## Mo at the fcc Rh Σ9 (114)[11̄0] symmetric tilt GB, Γ = 1/1.23 atoms/nm²
r²SCAN results
remark: not checked against measurements; the host has moments that may be an artifact; the fracture surfaces are metastable
free-surface segregation energy from a substitutional site in bulk Rh (negative if bound) (solute at its most stable site on either fracture surface): -0.47 eV

## reaction Al(CH3CH(CH2)CH3)(MeCp)* → Al(MeCp)* + CH3CH(CH2)CH3* on Al-terminated D023-ZrAl3(110)
harmonic transition-state theory on optB88-vdW//rev-vdW-DF2 results
remark: the same calculation in rev-vdW-DF2 missed its lab check on barriers; the saddle has no imaginary mode on a rigid slab
log10 of the forward rate constant in s⁻¹ (200 °C): 10.1
log10 of the forward rate constant in s⁻¹ (300 °C): 10.5
log10 of the forward rate constant in s⁻¹ (400 °C): 10.7
log10 of the backward rate constant in s⁻¹ (300 °C, per site at unit coverages): 8.9

## a shorted capacitor of wurtzite ZnO (0001) between Ti-ended TiN(111) electrodes, 8 cation planes thick, rock-salt TiN strained to fit the film, single domain, planes counted from the interface that the polarization points away from
r²SCAN+rVV10 results
remark: not checked against measurements; an interface reacted
mean cation Bader charge in cation plane 1: 0.84 e
mean cation Bader charge in cation plane 2: 1.22 e
mean cation Bader charge in cation plane 3: 1.25 e
mean cation Bader charge in cation plane 4: 1.26 e
mean cation Bader charge in cation plane 5: 1.26 e
mean cation Bader charge in cation plane 6: 1.26 e

## OH-terminated α-cristobalite SiO₂(101) with 4.9 single Si-OH groups per nm², band of the O-H stretch of weakly hydrogen-bonded OH bonded to Hf and Si (one mode per cell) at the reacting site after the step O-Hf(OMe)3* + H2S → O-Hf(OMe)2(SH)* + MeOH (earlier: Hf(OMe)4 monomer binds at O-H and loses OMe as MeOH), supercell cross-section 1.6 nm²
rev-vdW-DF2 results
remark: the product may have lower forms
mean length of the stretching bonds: 0.985 Å

## SiMe3Cl adsorbed on Ge(111), with one H on each top Ge atom, undissociated, 0.80 molecules/nm²
RPBE-D3//r²SCAN+rVV10 results
remark: not checked against measurements
adsorption energy (negative if bound): -0.30 eV

## polar o-Hf₀.₅Zr₀.₅O₂ with 3.12% of the cations replaced by Sr and 1.56% of the O sites left vacant as compensation, ε = -1% (biaxial), (111) film, Zr₁₆Hf₁₅SrO₆₃ SQS supercell, uniform P reversal, oxygen moving across the cation planes via a Pbcm structure
r²SCAN results
remark: the same calculation in r2SCAN+rVV10 missed its lab check; real films switch at far lower fields
intrinsic coercive field from the path's steepest slope (forward): 17.7 MV/cm
intrinsic coercive field from the path's steepest slope (backward): 17.3 MV/cm

## carbon (space group No. 227), S_C–V_C center, spin-polarized, total moment 0 μB at charge state 0 and 1 μB at charge state -1
DD-r²SCAN results
mass-weighted displacement ΔQ between the charge states (0/-1): 0.46 amu^½ Å
largest displacement of an atom between the charge states (0/-1): 0.04 Å

## GaAl7N8 (space group Cm), Se on N's site, an ordered alloy, on the 4b site with 3 Al + 1 Ga neighbours at a mean 1.90 Å
r²SCAN results
distance from the Se atom to its nearest neighbour, Al (charge +1): 2.26 Å
displacement of the Se atom from the lattice site (charge +1): 0.07 Å

## reaction Ti(N(CH3)2)4* → Ti(CH3NCH2)(N(CH3)2)3* + H* on Si-terminated C54-TiSi2(111) precovered with 5.5 I per nm², cell cross-section 1.82 nm^2
rev-vdW-DF2 results
remark: this method missed its lab check on clean surfaces' barriers; the barrier may be too high, as the path starts above the reactants' lowest state
activation barrier from the adsorbed reactant: 0.76 eV

## gas-phase dissociative electron attachment e⁻ + InCp3 → InCp2⁻ + Cp
ωB97M-V//ωB97X-D3(BJ) results
remark: not checked against measurements
thermochemical threshold energy at 0 K: -0.85 eV

## iridium (space group No. 225), decohesion at a (111) layer of titanium atoms substituting for iridium, 3.91 Ti atoms/nm² (1 per 4 primitive surface cells), charge-neutral supercell, cleaved between atomic layers 2.22 Å apart
PBEsol on rescaled r²SCAN geometries results
remark: not checked against measurements
change in the rigid work of separation per Ti atom (from the pure crystal's): 0.50 eV
peak traction (in rigid separation, estimated at r2SCAN's peak opening): 44.8 GPa
relative change in the peak traction (from the pure crystal's, estimated at r2SCAN's peak opening): 0.2 %

## hydroxylated (1̄11) surface of monoclinic ZrO₂ with 4.5 bridging OH groups per nm², Al atom (bonded to 2 C and Cl, and to 2 O of the surface) of intact adsorbed AlMe2Cl, surface coverage 0.75 nm⁻²
r²SCAN+rVV10 results
remark: partly dissociated, with a bond stretched by over 18%; a bond of the surface opens
shortest bond length Al-C: 1.97 Å
longest bond length Al-C: 1.99 Å
bond length Al-Cl: 2.61 Å
shortest bond length Al-O (to the surface): 1.86 Å
longest bond length Al-O (to the surface): 1.90 Å
height above the adsorbate-free surface's top heavy atom: 0.9 Å

## amorphous In-Ga-Zn oxide (In:Ga:Zn = 10:1:1), O atom (bonded to 3 In and 1 Zn; 3.10 Å from the defect) at an O vacancy (charge +2; the missing O was bonded to 2 In and 1 Ga; nearest metals Ga at 1.3 Å, In at 2.4 Å, In at 2.5 Å, Zn at 2.9 Å and In at 3.3 Å)
LAK on r²SCAN geometries results
remark: such values missed their lab check; a learned potential made the glass; includes a lasting rearrangement of the glass
quadrupole coupling C_Q of ¹⁷O: -2.20 MHz

## SiH₂I₂* scission to SiHI₂* + H* on Si-terminated IrSi (011) (axis convention b < a < c) precovered by 5.1 F nm⁻², cell cross-section 1.57 nm^2
harmonic transition-state theory on RPBE//rev-vdW-DF2 results
remark: the saddle is mainly another motion than the bond's breaking
log10 of the backward rate constant in s⁻¹ (300 °C, per site at unit coverages): 0.7

## ScF₃(100) (6-fold coordinated site), reaction ScI3* → Sc vacancy + ScI3(g) at a top Sc atom (originally bonded to 6 F), 1.62 nm^2 surface supercell
HSE06-D3(BJ)//r²SCAN+rVV10 results
remark: not checked against measurements; a state may be metastable; includes a rearrangement of the surface; the vacancy's form may be peculiar to r2SCAN+rVV10
desorption energy of the etch product: 4.61 eV

## Al(CH3CH(CH2)CH3)2(Me-amd) adsorbed on Al/Cu-terminated θ-CuAl2(101), Me-amd: N,N'-dimethylacetamidinate
RPBE//rev-vdW-DF2 results
remark: the same calculation in rev-vdW-DF2 missed its lab check
adsorption energy (negative if bound): 0.32 eV
formation energy (against Al(s), CH4(g), NH3(g) and H2(g)): 11.15 eV